Computed values

PET-OMAD-S (machine-learned potential) predicts that HfWN2 (P-6m2) has a mean atomic volume of 10.6 Å³ per atom.
r2SCAN gives Hf2Se4Te2Zr (P3m1, #156) ((0001)-plane biaxial strain: +1%) a DOS near EF (about ±0.2 eV) of 0.183 states/eV per atom.